Simulation summary

crystal  symmetry  system  theory  remark  result
Al$_{8}$Cu$_{6}$Ni  Pm$\bar{3}$m  (110) surface plane, slab: large  DFT-r2SCAN  -  r²SCAN adsorption energy of H -0.19 eV; r²SCAN adsorption energy of S -1.67 eV; hydrogen adsorption energy minus sulfur adsorption energy with the r2SCAN meta-GGA functional 1.48 eV
Th3CO4  R-3m  -  DFT-r2SCAN  -  cell volume per atom 15.9 A^3/atom
C$_{4}$HfZr$_{4}$  I4/m  -  DFT-r2SCAN  -  formation energy -0.94 eV per atom
S$_{2}$TbTl  R$\bar{3}$m  (0001) surface plane, alternative termination  r²SCAN+rVV10  may be polar  surface energy γ 0.94 J m⁻²
Ni$_{7}$PbPt$_{24}$  Pm$\bar{3}$m  -  DFT-r2SCAN  the magnetic order is undecided  total magnetic moment per atom 0.16 μ_B/atom
Se$_{5}$Sn$_{2}$Sr  Cmcm  -  the study of doping limits (r²SCAN+rVV10, against HSE06's band edges)  -  p-type doping limit above the VBM 0.40 eV; E$_{CBM}$ − E$_{pin}$ for n-type doping -0.48 eV
A15 GeMo$_{3}$  -  (221) surface plane  DFT-r2SCAN  -  surface energy γ 2.76 J m⁻²
Mo$_{2}$N$_{6}$Nb$_{5}$Pd$_{2}$  R3m  (0001) surface plane  DFT-r2SCAN  on (0001), with the saddle 0.15 eV below the gas  dissociative adsorption barrier of gas-phase H$_{2}$ (r2SCAN) 0 eV
Zn2NiO4  P4122  gap: HSE06, wavelength: 589, thickness: 500  r²SCAN with independent particles and HSE06's gap, where absorption reaches 1 per μm  by direct transitions alone, 0.12 eV above the indirect gap  optical absorption edge taken at α = 1 μm⁻¹ 2.33 eV
Ga$_{2}$Lu$_{3}$O$_{18}$ScSr$_{9}$  P$\bar{3}$c1  gap: HSE06, wavelength: 589, thickness: 500  an independent-particle absorption spectrum (r²SCAN, shifted to HSE06's gap)  -  computed optical absorption edge minus bandgap 0.00 eV; RI at 589 nm 1.94; Δn(589 nm) 0.074
TiWTc2  Fm-3m  -  DFT-r2SCAN  -  mean E$_{vac}$ for a set of vacancies 3.18 eV
ScAl4N5  R3m  -  DFT-r2SCAN  -  cell volume per atom 10.8 A^3/atom
Cs$_{2}$NiTe$_{2}$  Cmmm  -  r²SCAN+rVV10  -  theoretical density 5.46 g/cm^3; formation energy with respect to competing phases 36 meV atom⁻¹; cohesive energy 3.13 eV per atom
As$_{2}$Ca$_{3}$Cd$_{2}$S$_{2}$  R$\bar{3}$m  -  r²SCAN+rVV10  -  total magnetic moment per atom 0.00 μ_B/atom
BiNa$_{2}$Te$_{4}$Y  P2/m  (111) surface plane  r²SCAN+rVV10  -  E$_{vac}$ − E$_{VBM}$ 4.98 eV
Hf$_{3}$O$_{8}$Sn  P2  -  DFT-r2SCAN  -  formation energy -3.29 eV per atom